Computed values

Within RPBE, the W_Al substitution at the CSL Σ9 (221)[1-10] symmetric tilt boundary in RuAl (CsCl structure) (one solute atom per 0.80 nm²) (remark: not checked against measurements) is found to have an energy change on moving the solute from a substitutional site in bulk RuAl to the most stable segregation site of 0.32 eV.

Within RPBE//rev-vdW-DF2, the reaction HCOOH* → CHOH* + O* on Rh(111) precovered with 1.3 acac per nm² (1.57 nm² cell, acac: acetylacetonate) (remark: not checked against measurements) is found to have a reaction energy with each species adsorbed separately of 0.28 eV.

Within r2SCAN + Landauer transport, P at the Σ7 (321)[-111] symmetric tilt grain boundary in fcc Ir (substituting for Ir, 3.62 solute atoms per nm²) (remark: this method missed its lab check on pure metals' clean boundaries; the solute changed the boundary's structure; may not be converged) is found to have a change in specific resistance relative to the clean grain boundary of 0.043 fΩ m², an areal resistance of 0.798 fΩ m², an average electron reflection coefficient of 61.5 % and a Landauer–Büttiker conductance per unit area of 0.7708 ×10¹⁵ S/m².

Within rev-vdW-DF2, Co(acac)2 adsorbed on Al/Co-terminated CoAl(110) (acac: acetylacetonate) (remark: this method missed its lab check on binding energies; the program warned about an electronic state) is found to have a harmonic ΔG_ads at 200 °C, 10 Pa of -1.45 eV, a harmonic ΔG_ads at 300 °C, 10 Pa of -1.06 eV and a harmonic ΔG_ads at 400 °C, 10 Pa of -0.68 eV.

Al(C2H5)(acac)* → Al(C2H5)* + acac* on the Al-terminated NiAl(100) surface (acac: acetylacetonate) was studied in harmonic transition-state theory on r2SCAN+rVV10//rev-vdW-DF2 (remark: the same calculation in rev-vdW-DF2 missed its lab check on barriers; the saddle has no imaginary mode on a rigid slab), where its log10 of the forward rate constant in s⁻¹ at 200 °C equals 1.6, its log10 of the forward rate constant in s⁻¹ at 300 °C equals 3.8, its log10 of the forward rate constant in s⁻¹ at 400 °C equals 5.2 and its log10(k_rev/s⁻¹) at 300 °C, per site at unit coverages equals 5.7.

CH3CHCH(ads) → CH3CCH(ads) + H(ads) on Ti5Si3(0001) with mixed Si/Ti termination was studied in RPBE//rev-vdW-DF2 (remark: the program warned about an electronic state; no saddle, as the path falls straight to the products), where its maximum energy along the proposed reaction path, relative to the adsorbed reactant equals 0.02 eV.

Within HSE06 on r2SCAN geometries, a Ga atom (with a share of the trapped electrons; neighbours O at 1.87, 1.91 and 1.91 Å; nearest metal In at 2.63 Å; 4.28 Å from the defect) at interstitial H (charge -1; as a hydroxyl; nearest metals Ga at 2.4 Å, In at 2.6 Å, Ga at 2.6 Å, Ga at 2.9 Å and In at 3.2 Å) in amorphous indium-gallium oxide (1:5 In:Ga) (remark: such values missed their lab check; a learned potential made the glass; metals trap two of the electrons, and in HSE06 such forms are almost never as stable as charge +1; includes a lasting rearrangement of the glass) is found to have a ⁷¹Ga quadrupolar coupling constant C_Q of -23.6 MHz and an asymmetry parameter η of the electric field gradient tensor of 0.60.

S_i in trinickel silicide (Ni3Si) (space group Pm-3m, cubic) (most stable site, S next to 6 Ni and 2 Si, S taken from S2 gas) was studied in RPBE on rescaled r2SCAN geometries (remark: not checked against measurements; the small cell strains the interstitial, raising its energy), where its solution energy without ZPE correction equals 3.29 eV and its solution energy with zero-point vibrational energy (ZPVE) evaluated at the r2SCAN level equals 3.34 eV.

Within DFT (r2SCAN), N migration by the interstitial mechanism in TiB2 (space group P6/mmm) (remark: not checked against measurements; one hop wasn't confirmed by a DFT saddle, so a barrier may be higher; reaching this path from the most stable site may cost more) is found to have a migration energy for three-dimensional diffusion excluding zero-point energy of 0.42 eV and a ZPE-corrected migration barrier for 3D diffusion of 0.39 eV.

Within hybrid DFT (HSE06), a Mg_B-Mg_B pair in h-boron nitride (space group P6_3/mmc, hexagonal) (at the measured lattice, charge -1, spin 1/2, about C1 symmetry, nucleus: N with 1 B at 1.38 Å and 2 Mg at 1.92 to 2.00 Å, with the most spin) (remark: this charge is never the stable one) is found to have a principal component of A(¹⁴N) with the smallest absolute value of -6.52 MHz, a nitrogen-14 hyperfine interaction tensor eigenvalue with the middle absolute value of -9.61 MHz, a ¹⁴N HFC tensor principal value of greatest magnitude of 108 MHz and a core spin-polarisation contribution to the ¹⁴N Fermi contact term of -39.4 MHz.

Within r2SCAN on r2SCAN+rVV10 geometries, 2H-MoS2 (P63/mmc) with C on 2.08% of the S sites (7.7×10²⁰ cm⁻³) (bulk layered crystal, periodic array of neutral dopants, at the undoped r2SCAN+rVV10 lattice, no spin-orbit coupling) (remark: not checked against measurements) is found to have an energy of the lowest split conduction-band-edge level in the doped crystal relative to the undoped edge of 0.042 eV, an unfolding weight of the lowest-energy CBM sublevel of 81 %, a ΔE of the second-lowest split CBM level (doped minus undoped) of 0.309 eV and a spectral weight of the first excited sublevel of the split conduction band minimum (CBM) of 8 %.

Ba_Hf in monoclinic hafnium oxide (space group P2_1/c, monoclinic) (charge -1, spin 1/2, about C1 symmetry, nucleus: O with 3 Hf at 2.05 to 2.12 Å, 2.66 Å from the atom with the most spin) was studied in hybrid DFT (HSE06) (remark: this charge is never the stable one), where its PAW-sphere p spin population of the atom equals 0.020 electrons.

Within DFT (r2SCAN), an O atom (bonded to 2 In and 1 Zn; to 3 In and 1 Zn without the defect; 3.12 Å from the defect) at interstitial H (charge +1; as a hydroxyl; nearest metals In at 2.5 Å, In at 2.6 Å, Zn at 2.7 Å, In at 2.8 Å and Zn at 2.9 Å) in amorphous indium-zinc oxide (2:1 In:Zn) (remark: such values missed their lab check; a learned potential made the glass) is found to have a C_Q (e²qQ/h) of ¹⁷O of 2.72 MHz and an asymmetry parameter η of the electric field gradient tensor of 0.80.

Within harmonic transition-state theory on rev-vdW-DF2, the reaction Ru(dmpd)2* → Ru(dmpd)* + dmpd* on Ru(0001) precovered with 7.5 O per nm² (1.59 nm² cell, dmpd: 2,4-dimethylpentadienyl) (remark: this method missed its lab check on clean surfaces' barriers; the barrier may be far too high, as the path may not begin at the reactant's lowest pose; any barrier to entering the layer is left out; DFT didn't follow the whole path; the saddle is mainly another motion than the bond's breaking; may be too fast, as any rise to the separated fragments isn't counted) is found to have a common logarithm of the reaction probability per surface collision from the gas phase at 300 °C, layer blocking not included of -1.8.

A C_Si-N_Si pair in c-silicon (net spin 1 μB at charge 0 and 0 μB at charge -1) was studied in HISS (remark: from an extrapolated curve; such barriers missed their lab check, and real ones can be far lower), where its hole capture barrier Eb (classical, CCD, initial charge state q = -1) equals 0.98 eV.

Pd on C's site in C (space group Fd-3m) (charge 0, spin 1, about C3v symmetry, nucleus: C with 3 C at 1.50 to 1.51 Å and 1 Pd at 1.85 Å, 1.85 Å from the atom with the most spin) was studied in DD-PBE0 on HSE06 geometries, where its isotropic ¹³C hyperfine coupling constant equals -5.49 MHz, its anisotropic ¹³C HFC A_aniso (A∥ = A_iso + 2A_aniso) equals -1.61 MHz and its spin-up minus spin-down electron count in the atom's Voronoi cell equals -0.014 electrons.